Bi2S2Te (C2/m), +0.75% [100] uniaxial strain by rev-vdW-DF2 → E_strain 0.269 meV/atom, uniaxial stress (+ tensile, − compressive) 0.398 GPa
B19 MoRh, +3% [100]/[001] shear strain by PET-MAD-S 1.6 (machine-learned potential) → E_strain 3.977 meV/atom, σ_shear 2.958 GPa
Mg2Cd3Se3Te2 (R3m), -3.6% uniaxial strain along [0001], other dimensions held by PBEsol → E_strain 8.734 meV/atom, uniaxial stress (+ tensile, − compressive) -2.619 GPa
wurtzite ZnS, biaxial ε_∥ = +1%, (10-10) plane by vdW-DF-cx → E_strain 1.790 meV/atom, average in-plane stress (tensile positive) 1.288 GPa
zircon-type ZrSiO4, biaxial ε_∥ = +1.5%, (110) plane by vdW-DF-C09 → E_strain 4.641 meV/atom, average in-plane stress (tensile positive) 4.521 GPa
Al2GeS (I-42d), -1.5% biaxial strain in the (110) plane, other dimensions held by LDA → E_strain 5.153 meV/atom, average in-plane stress (tensile positive) -2.678 GPa
Li2TeIBr5 (Cm), -2% [100] uniaxial strain by r²SCAN+D3(BJ) → E_strain 1.331 meV/atom, uniaxial stress (+ tensile, − compressive) -0.744 GPa
Au2HPS4 (P1), biaxial ε_∥ = +2%, (001) plane by PBEsol → E_strain 0.968 meV/atom, average in-plane stress (tensile positive) 0.320 GPa
ordered Mg0.5Zn0.5O (P4/nmm), biaxial ε_∥ = -2%, (001) plane by PBEsol → E_strain 7.894 meV/atom, average in-plane stress (tensile positive) -6.364 GPa
HfO2 (Pca21), -4.5% uniaxial strain along [001], other dimensions held by PBEsol → E_strain 27.39 meV/atom, uniaxial stress (+ tensile, − compressive) -16.69 GPa
ordered In0.25Ga0.75N (Amm2), biaxial ε_∥ = +2%, (001) plane by r²SCAN → E_strain 6.633 meV/atom, average in-plane stress (tensile positive) 4.233 GPa
sodium calcium lanthanum fluoride (NaCaLaF6) (P3), biaxial ε_∥ = -1%, (0001) plane by PET-OMat-S (machine-learned potential) → E_strain 1.005 meV/atom, average in-plane stress (tensile positive) -1.185 GPa
α-TiPd, +3.38% [001]/[100] shear strain by SevenNet-l3i5 (machine-learned potential) → E_strain 0.482 meV/atom, σ_shear 0.288 GPa
LiSb3O4Cl2 (Amm2), +3% biaxial strain in the (100) plane, other dimensions held by PBEsol → E_strain 11.48 meV/atom, average in-plane stress (tensile positive) 3.427 GPa
LaRu2GeP (I4mm), -1% biaxial strain in the (001) plane by SevenNet-0 (machine-learned potential) → E_strain 2.339 meV/atom, average in-plane stress (tensile positive) -2.034 GPa
A15 Mo3Sn (Pm-3n), +1.6% biaxial strain in the (110) plane, other dimensions held by PET-MAD-S 1.6 (machine-learned potential) → E_strain 11.98 meV/atom, average in-plane stress (tensile positive) 7.079 GPa